DFT (PBEsol) predicts that Nb5Ge (space group Cmmm) has a V/N of 16.9 Å³/atom.
r2SCAN+SOC predicts that Pt2GeBi (space group Pbcm) has a V/N of 20.1 Å³/atom.
PET-OMat-S (machine-learned potential) predicts that Hg2Zn3Se3Te2 (space group Cm) has a V/N of 28.6 Å³/atom.
EAM (force field) gives TiMo3 (space group Cmmm) a V/N of 16.0 Å³/atom.
MACE-MPA-0 (machine-learned potential) predicts that LiRhS2 (space group P-3m1) has a V/N of 16.2 Å³/atom.
r2SCAN meta-GGA predicts that CaFe3O4 (space group Pm-3m) has a V/N of 10.7 Å³/atom.
r2SCAN meta-GGA gives HfLi3AuHg (space group P3m1) a V/N of 18.3 Å³/atom.
DFT (PBEsol) predicts that NiBiO4 (space group I41md) has a V/N of 11.6 Å³/atom.
r2SCAN meta-GGA predicts that Hg2Mg5CdTe8 (space group Pm) has a V/N of 34.4 Å³/atom.
PET-OMat-S (machine-learned potential) predicts that Mg2Y2Rh4Sn3Si (space group Cm) has a V/N of 19.5 Å³/atom.
PET-MAD-S 1.6+D3(BJ) (machine-learned potential) gives CsAuF6 (space group R-3) a V/N of 17.3 Å³/atom.
r2SCAN+rVV10 predicts that Co2Cu2Ni (space group C2/m) has a V/N of 10.9 Å³/atom.